## a-InGaZnO4 at a low density of 4.75 g/cm³, Ga atom (bonded to 4 O at 1.81 to 1.91 Å), melt-quench model no. 3, without defects
r2SCAN with semicore states results
remark: such values missed their lab check; a learned potential made the glass
quadrupole coupling C_Q of ⁷¹Ga: 25.5 MHz